Simulation summary

HSE06 predicts that C_Se in free-standing monolayer 1T-HfSe$_{2}$ (remark: depends on the cell's size; one charge is never the lowest in HSE06 (negative U); such values missed their lab check) has a transition level above valence band (0/-1) of 0.61 eV, a transition level below conduction band (0/-1) of 0.75 eV and a transition level relative to the vacuum level (0/-1) of -5.53 eV.
rev-vdW-DF2 gives one O adatom on the Se-terminated face of free-standing Janus MoSSe monolayer (2H phase) (remark: its spin or shape changed in this method; such values missed their lab check) a transition level above valence band (0/-1) of 1.97 eV, a transition level below conduction band (0/-1) of -0.36 eV and a transition level relative to the vacuum level (0/-1) of -3.89 eV.